Simulation summary

[HSE06+SOC] Al0.625Ga0.375N/Al0.75Ga0.25N on Al0.3125Ga0.6875N(0001) (remark: this method failed a lab check: barrier for holes): valence band discontinuity ΔEv (positive if higher in Al0.625Ga0.375N) = 0.0542 eV
[HSE06+SOC] interface of Ge0.96875Si0.03125 with ZnTe0.4375Se0.5625 on In0.125Ga0.875As(110): valence band discontinuity ΔEv (positive if higher in Ge0.96875Si0.03125) = 0.948 eV, calculated band gap Eg of Ge0.96875Si0.03125 = 0.546 eV, calculated band gap Eg of ZnTe0.4375Se0.5625 = 1.94 eV
[a dielectric-dependent hybrid+SOC] interface of β-Al0.25In0.5Ga1.25O3 with β-In0.5Al0.5GaO3 on β-In0.5Al0.5GaO3(−201) (remark: this method failed a lab check: barrier for holes): valence band discontinuity ΔEv (positive if higher in β-Al0.25In0.5Ga1.25O3) = -0.0346 eV
[HSE06+SOC] interface of GaN with Ga0.625In0.375N on In0.25Ga0.75N(0001) (remark: this method failed a lab check: barrier for holes): valence band discontinuity ΔEv (positive if higher in GaN) = -0.190 eV
[HSE06+SOC] interface of Ga0.875In0.125N with Ga0.625In0.375N on In0.25Ga0.75N(0001) (remark: this method failed a lab check: barrier for holes): valence band discontinuity ΔEv (positive if higher in Ga0.875In0.125N) = -0.195 eV
[a dielectric-dependent hybrid+SOC] interface of β-In0.5Al0.5GaO3 with β-Al1.5In0.25Ga0.25O3 on β-Ga2O3(001) (remark: this method failed a lab check: barrier for holes): valence band discontinuity ΔEv (positive if higher in β-In0.5Al0.5GaO3) = 0.496 eV
[a dielectric-dependent hybrid+SOC] PbTiO3/CaSn0.5Ge0.5O3 on NdGaO3(001): valence band discontinuity ΔEv (positive if higher in PbTiO3) = 1.89 eV, calculated band gap Eg of PbTiO3 = 2.31 eV, calculated band gap Eg of CaSn0.5Ge0.5O3 = 4.80 eV
[a dielectric-dependent hybrid+SOC] interface of CaSnO3 with PbTiO3 on Sr0.5Ca0.5HfO3(001): valence band discontinuity ΔEv (positive if higher in CaSnO3) = -1.87 eV, calculated band gap Eg of CaSnO3 = 4.61 eV, calculated band gap Eg of PbTiO3 = 2.30 eV
[HSE06+SOC] interface of Al0.8125Ga0.1875As0.3125P0.6875 with Mg0.125Zn0.875Se on GaAs0.6875P0.3125(110): valence band discontinuity ΔEv (positive if higher in Al0.8125Ga0.1875As0.3125P0.6875) = 0.381 eV, calculated band gap Eg of Al0.8125Ga0.1875As0.3125P0.6875 = 2.05 eV, calculated band gap Eg of Mg0.125Zn0.875Se = 2.43 eV
[HSE06+SOC] Ge/Zn0.125Mg0.875S on GaAs(110): valence band discontinuity ΔEv (positive if higher in Ge) = 3.08 eV, calculated band gap Eg of Ge = 0.711 eV, calculated band gap Eg of Zn0.125Mg0.875S = 4.22 eV
[HSE06+SOC] interface of Ga0.8125Al0.1875N with AlN on AlN(0001) (remark: this method failed a lab check: barrier for holes): valence band discontinuity ΔEv (positive if higher in Ga0.8125Al0.1875N) = 0.724 eV
[a dielectric-dependent hybrid+SOC] interface of PbTiO3 with K0.5Na0.5Ta0.5Sb0.5O3 on Ba0.5Pb0.5TiO3(001): valence band discontinuity ΔEv (positive if higher in PbTiO3) = 1.58 eV, calculated band gap Eg of PbTiO3 = 2.42 eV, calculated band gap Eg of K0.5Na0.5Ta0.5Sb0.5O3 = 5.32 eV
[HSE06+SOC] Zn0.75Mg0.25Se/AlP on AlAs0.5625P0.4375(110): valence band discontinuity ΔEv (positive if higher in Zn0.75Mg0.25Se) = -0.186 eV, calculated band gap Eg of Zn0.75Mg0.25Se = 2.54 eV, calculated band gap Eg of AlP = 2.13 eV
[HSE06+SOC] interface of ZnO with Zn0.8125Mg0.1875O on Cd0.25Zn0.75O(0001) (remark: this method failed a lab check: barrier for holes): valence band discontinuity ΔEv (positive if higher in ZnO) = 0.137 eV
[HSE06+SOC] interface of Sn0.125Ge0.875 with Sn0.03125Si0.96875 on Si0.875Sn0.125(110): valence band discontinuity ΔEv (positive if higher in Sn0.125Ge0.875) = 0.960 eV, calculated band gap Eg of Sn0.125Ge0.875 = 0.150 eV, calculated band gap Eg of Sn0.03125Si0.96875 = 0.925 eV
[HSE06+SOC] interface of Ga0.75In0.25N with Ga0.6875Al0.3125N on GaN(0001) (remark: this method failed a lab check: barrier for holes): valence band discontinuity ΔEv (positive if higher in Ga0.75In0.25N) = 0.505 eV